* GaHg2CuS4 (I-4): DFT (r2SCAN) volume 22.0 Å³ per atom
* VTaSr2O6 (I4/m): DFT (r2SCAN) energy of formation -3.21 eV per atom
* Zr4BN3 (Pm-3m), dilute solid solution of lanthanum: DFT (r2SCAN) heat of solution of La 0.99 eV, heat of solution of La at saturation 0.99 eV, change of volume by one atom of La 11.9 Å³
* lanthanum rhodate (LaRhO3) (Pnma): DFT (r2SCAN) net moment 0.00 μB per atom